Simulation summary

At the vdW-DF3-opt2 level, ScYGe in No. 129 shows a density of states within about 0.2 eV of the Fermi level of 1.055 states/eV per atom. According to GFN1-xTB (tight binding), TiSe (titanium monoselenide) in No. 187 has a density of states within about 0.2 eV of the Fermi level of 3.729 states/eV per atom and a mean Fermi velocity of 0.488 10⁵ m/s. According to GGA-PBEsol, Sc$_2$O in No. 129 has a density of states within about 0.2 eV of the Fermi level of 0.764 states/eV per atom. At the SCAN level, B20 AlPt (+1.6% biaxial (111) strain at constant perpendicular cell length) shows a density of states within about 0.2 eV of the Fermi level of 0.200 states/eV per atom. At the WC level, HfNbN2 in Pmm2 shows a density of states within about 0.2 eV of the Fermi level of 0.551 states/eV per atom and a mean Fermi velocity of 3.288 10⁵ m/s. At the LDA level, W$_3$Si$_4$ in No. 139 shows a density of states within about 0.2 eV of the Fermi level of 0.171 states/eV per atom. According to revTPSS, WB (tungsten monoboride) in No. 63 (keeping the CrB lattice) has a density of states within about 0.2 eV of the Fermi level of 0.297 states/eV per atom and a mean Fermi velocity of 8.488 10⁵ m/s. At the LDA level, AlRu$_3$ in No. 225 (keeping the Fe$_3$Al lattice) shows a density of states within about 0.2 eV of the Fermi level of 1.054 states/eV per atom and a mean Fermi velocity of 2.125 10⁵ m/s. At the optB88-vdW level, TaTi3CN in Cm shows a density of states within about 0.2 eV of the Fermi level of 0.755 states/eV per atom. At the r2SCAN+rVV10 level, Pt$_2$NiNb in No. 59 shows a density of states within about 0.2 eV of the Fermi level of 0.502 states/eV per atom. According to LAK, InLa in No. 63 has a density of states within about 0.2 eV of the Fermi level of 0.943 states/eV per atom and a mean Fermi velocity of 2.210 10⁵ m/s. According to LDA, SrAu4P2 in R-3m has a density of states within about 0.2 eV of the Fermi level of 0.222 states/eV per atom.